Calculated properties

Calculations on Cs₂K₂H₃Br (Pmmm) with vdW-DF3-opt2 (remark: doubtful: the cell and its end members may not have kept one structure) yield an excess enthalpy over a mechanical mixture of Pmmm Cs₄H₃Br and Pmmm K₄H₃Br of 39.61 meV per atom.